Calculated properties

Task: estimate the HSE06-D3(BJ)//r2SCAN+rVV10 result for the reaction O-AlMe2* + NH3 → O-AlMe(NH2)* + CH4 (co-reactant's ligand exchange; following O-H* + AlMe3 → O-AlMe2* + CH4; the grafted Al is bonded to one O and one OH of the surface) on α-cristobalite SiO2(101) with 4.9 single silanols per nm² (1.63 nm² cell) (remark: not checked against measurements).
Answer: adsorption energy before reaction (negative if bound) -1.05 eV, reaction energy (from the separated reactants to the separated products, at the best site found) -1.17 eV and reaction energy (from the separated reactants to the adsorbed products, before desorption) -0.60 eV